When CdHg₅S₂Te₄ [#156] is calculated with DFT (PBEsol), the lowest zone-center optical phonon frequency (negative if imaginary) is 13.74 cm^-1.
When cubic BaZrO3 [Pm-3m] (+2% uniaxial strain along [001], other dimensions held) is calculated with r2SCAN meta-GGA, the lowest zone-center optical phonon frequency (negative if imaginary) is 77.86 cm^-1, the average electronic part of the relative permittivity is 4.482, the n∞ (orientational average) is 2.117 and the signed birefringence (nε − nω) is -0.007. As measured, unstrained BaZrO3 (Pm-3m) has an electronic permittivity of 4.
When Ag₂AlBa₂ [#71] is calculated with HSE12s (remark: without LO-TO splitting), the highest-frequency Γ mode without LO–TO splitting is 204 cm^-1.
When CaSnTe2 [P4/mmm] is calculated with revTPSS, the harmonic mean of the directional hole effective masses is 0.052 m0.
When MgNa₂Se₄Zr [#10] (under biaxial strain of +0.5% in the (010) plane) is calculated with MACE-MPA-0 (machine-learned potential), the strain energy is 0.308 meV atom⁻¹ and the average in-plane stress (tensile positive) is 0.412 GPa.
We ran r2SCAN meta-GGA on AgGa₄InS₄Se₄ [#111] and found that its formation energy from the elements is -0.69 eV per atom.
When N₃NbVZr [#182] is calculated with rSCAN, the DOS within ~0.4 eV of EF is 0.403 states/eV per atom, the electron spin polarization in an energy window around EF is -23.15 % and the largest single-site spin moment (m_max) is 1.330 Bohr magnetons.
When trigonal BaSi2 [P-3m1] (-1.6% uniaxial strain along [11-20]) is calculated with HSE06 hybrid DFT, the DOS within ~0.2 eV of EF is 0.224 states/eV per atom and the Fermi-surface average of vF is 6.233 10⁵ m/s.